A (100)-oriented surface of ZrTi2Ge in No. 86 was studied in r2SCAN+rVV10, where its work function equals 3.86 eV.

Within r²SCAN, a (112)-oriented surface of orthorhombic MnCoGe is found to have a work function of 4.49 eV.

The (10-1) surface of Ti6N5 in C2/m was studied in r²SCAN, where its work function equals 2.95 eV.

A (0001)-oriented surface of InSnTe2 in No. 166 was studied in r2SCAN+rVV10, where its work function equals 4.01 eV.

Within r2SCAN+rVV10, a (110)-oriented surface of CaC2-type lanthanum dicarbide is found to have a work function of 2.26 eV.

Within r²SCAN, a (112)-oriented surface of CaAg6Ga2 in No. 123 is found to have a work function of 4.19 eV.

A (010)-oriented surface of ScTe5 in No. 63 was studied in r2SCAN+rVV10, where its work function equals 5.25 eV.

A (0001)-oriented surface of Zr5Sn3P in No. 193 was studied in r²SCAN, where its work function equals 3.57 eV.

Within r2SCAN+rVV10, a (100)-oriented surface of TiRh3Zn2 in No. 65 is found to have a work function of 4.75 eV.

Within r2SCAN+rVV10, a (110)-oriented surface of La3GaO in No. 221 is found to have a work function of 2.55 eV.

Within r²SCAN, a (11-20)-oriented surface of NiAs-type IrSn is found to have a work function of 4.71 eV.

A (100)-oriented surface of La5Ga in No. 12 was studied in r²SCAN, where its work function equals 2.96 eV.

A (21-32)-oriented surface of BaPt3Cu2 in No. 191 was studied in r²SCAN, where its work function equals 3.82 eV.

A (112)-oriented surface of Co5SiB2 in No. 140 was studied in r²SCAN, where its work function equals 4.42 eV.

A (10-14)-oriented surface of Zr6ON in No. 155 was studied in r²SCAN, where its work function equals 3.34 eV.

Within r²SCAN, the (010) surface of BaPt4As6 in C2/c is found to have a work function of 4.35 eV.

A (100)-oriented surface of Ta6Mo5Ni in No. 71 (treated as non-magnetic) was studied in r²SCAN, where its work function equals 4.64 eV.

Within r²SCAN, a (100)-oriented surface of ScRh2Sn2 in No. 59 is found to have a work function of 4.21 eV.

A (111)-oriented surface of Ca2Pd6Sb in No. 225 was studied in r²SCAN, where its work function equals 4.31 eV.

The (30-1) surface of Cr3Ni7 in C2/m was studied in r²SCAN, where its work function equals 4.52 eV.

Within r²SCAN, a (20-23)-oriented surface of LaMgAl4 in No. 191 is found to have a work function of 3.76 eV.

Within r²SCAN, a (105)-oriented surface of Fe4Co in No. 139 is found to have a work function of 4.91 eV.

The (0001) surface of TmPt3Ga2 in P63/mmc was studied in r²SCAN, where its work function equals 4.71 eV.

Within r²SCAN, a (01-12)-oriented surface of Hf2Mn3Ni in No. 166 is found to have a work function of 3.80 eV.